* Ta-Co-Al compound Ta₂CoAl₃ [R3̄m, no. 166], neutral Ta vacancy, 24-atom cell, from the pure elements: HSE06 (remark: doubtful: it includes the strain energy of another functional's geometry) defect formation enthalpy ΔHf 3.8 eV
* Mn₆BGe₂ [P6̄2m, no. 189], neutral Mn vacancy (13-fold site), 27-atom cell: r²SCAN density of states N(E) averaged over approximately EF ± 0.4 eV 0.522 states/eV per atom, spin polarization ratio near the Fermi energy -41.28 %, total spin magnetic moment of the cell 53.62 μ_B, largest local spin magnetic moment μ_spin 3.488 μ_B
* Zr₆AlCrO₂ (zirconium aluminum chromium oxide) [Amm2, no. 38]: LDA density of states N(E) averaged over approximately EF ± 0.4 eV 0.760 states/eV per atom
* KHg₂AlS₄ (potassium mercury aluminum sulfide) [I222, no. 23], (1 0 0) surface, 12.8 Å film: HSEsol+SOC calculated lowest direct bandgap 3.088 eV